Simulation summary

compound; system; functional; remark; 0 K dissociation energy [eV]
gas-phase dissociation GaH3(PH3)⁺ (in loosely held pieces) → GaH3⁺ (as loosely held pieces) + PH3; -; ωB97M-V//ωB97X-D3(BJ); not checked against measurements; 2.51
gas-phase dissociation Ru(EtCp)Me(CO)⁺ → RuMe(CO) + EtCp⁺; -; ωB97M-V//ωB97X-D3(BJ); "not checked against measurements; a ground state's spin is unsure"; 4.69
fragmentation of gas-phase C2HCl3⁺ to CHCl⁺ and neutral CCl2; parent molecule: trichloroethylene; ωB97M-V//ωB97X-D3(BJ); not checked against measurements; 5.63
the gas-phase dissociation TaCl4(OSiMe3)⁻ → TaCl4 + OSiMe3⁻; -; ωB97M-V//ωB97X-D3(BJ); not checked against measurements; 4.22
the gas-phase dissociation Si(NHtBu)2⁺ → Si(NHtBu)⁺ + NHtBu; -; ωB97M-V//ωB97X-D3(BJ); not checked against measurements; 2.64
gas-phase dissociation Sb(SiMe3)⁻ → Sb + SiMe3⁻; -; ωB97M-V//ωB97X-D3(BJ); not checked against measurements; 2.96
the gas-phase dissociation GeH(OMe)2⁻ → Ge(OMe)2 + H⁻; -; ωB97M-V//ωB97X-D3(BJ); not checked against measurements; 2.41
the gas-phase dissociation IrCl2(OH)⁺ → IrCl2⁺ + OH; -; ωB97M-V//ωB97X-D3(BJ); not checked against measurements; 3.31
unimolecular decomposition MnO(OH)⁻ → OH + MnO⁻ in vacuum; -; ωB97M-V//ωB97X-D3(BJ); not checked against measurements; 4.22
gas-phase reaction CH3Br⁻ (weakly bound complex) → CH3 + Br⁻; -; ωB97M-V//ωB97X-D3(BJ); not checked against measurements; 0.13
gas-phase dissociation Et2O⁺ → OEt + C2H5⁺; parent molecule: diethyl ether; ωB97M-V//ωB97X-D3(BJ); "not checked against measurements; a structure keeps a stray imaginary mode"; 2.18
NH2⁻ loss from CoCl2(NH2)⁻ to form CoCl2 in the gas phase; -; ωB97M-V//ωB97X-D3(BJ); not checked against measurements; 4.19
gas-phase fragmentation of the GaH2(OH)⁻ anion to GaH(OH)⁻ and atomic hydrogen; -; ωB97M-V//ωB97X-D3(BJ); not checked against measurements; 2.01
unimolecular decomposition RuH(PF3)3⁻ → PF3 + RuH(PF3)2⁻ in vacuum; -; ωB97M-V//ωB97X-D3(BJ); not checked against measurements; 2.32
gas-phase dissociation CrF5⁺ (in loosely held pieces) → CrF4⁺ + F; -; ωB97M-V//ωB97X-D3(BJ); "not checked against measurements; a ground state's spin is unsure; spin-contaminated"; 0.15
gas-phase dissociation HfCl4(PMe3)⁺ → HfCl4⁺ + PMe3; -; ωB97M-V//ωB97X-D3(BJ); not checked against measurements; 3.99
gas-phase dissociation GeMe3(CH2tBu)⁺ → GeMe3 + CH2tBu⁺ (rearranged); -; ωB97M-V//ωB97X-D3(BJ); not checked against measurements; 1.25
breakup of the free negative ion Te(NH2)⁻ into separated Te and NH2⁻ fragments; -; ωB97M-V//ωB97X-D3(BJ); not checked against measurements; 3.11
gas-phase dissociation FNO⁻ (much stretched) → NF⁻ + O; -; ωB97M-V//ωB97X-D3(BJ); not checked against measurements; 6.75
the gas-phase dissociation ZrH2Cl2⁺ (rearranged) → ZrHCl2 + H⁺; -; ωB97M-V//ωB97X-D3(BJ); not checked against measurements; 8.02
gas-phase fragmentation of the RuS3⁻ anion to RuS2⁻ and atomic sulfur; -; ωB97M-V//ωB97X-D3(BJ); "not checked against measurements; unsure, as CCSD(T) disagrees; the double hybrid and the other functionals disagree; a ground state's spin is unsure"; 4.09
gas-phase bond cleavage in GeHBr3⁻ yielding GeHBr2 + Br⁻; -; ωB97M-V//ωB97X-D3(BJ); not checked against measurements; 1.69
fragmentation of gas-phase TaCl2(NH2)⁺ to NH2⁺ and neutral TaCl2; -; ωB97M-V//ωB97X-D3(BJ); "not checked against measurements; a ground state's spin is unsure"; 8.67
gas-phase dissociation IrCp(C4H6)⁻ (rearranged) → Ir(C4H6) + Cp⁻; ligand: butadiene; ωB97M-V//ωB97X-D3(BJ); "not checked against measurements; the ion is at best metastable"; 3.07
the gas-phase dissociation MnBr⁺ → Mn⁺ + Br; -; ωB97M-V//ωB97X-D3(BJ); "not checked against measurements; includes a large, rough spin-orbit shift"; 2.56
the gas-phase dissociation MnO(OH)⁺ → MnO⁺ + OH; -; ωB97M-V//ωB97X-D3(BJ); "not checked against measurements; spin-contaminated"; 2.76
the gas-phase dissociation B(SiH3)3⁺ (rearranged) → B(SiH3)2⁺ + SiH3; -; ωB97M-V//ωB97X-D3(BJ); not checked against measurements; 2.07
CF3 elimination from gaseous Zn(CF3)2⁺ yielding Zn(CF3)⁺; -; ωB97M-V//ωB97X-D3(BJ); not checked against measurements; 0.94
gas-phase bond cleavage in MoO2I2⁻ yielding MoOI2 + O⁻; -; ωB97M-V//ωB97X-D3(BJ); "not checked against measurements; unsure, as CCSD(T) disagrees"; 7.29
gas-phase dissociation InMe2Br⁻ → InMe2⁻ + Br; -; ωB97M-V//ωB97X-D3(BJ); not checked against measurements; 3.41
dissociation of gaseous SiOClBr⁺ into SiClBr and O⁺; -; ωB97M-V//ωB97X-D3(BJ); not checked against measurements; 8.68
gas-phase dissociation SbH2(OiPr)⁻ → SbH2⁻ + OiPr; -; ωB97M-V//ωB97X-D3(BJ); not checked against measurements; 1.52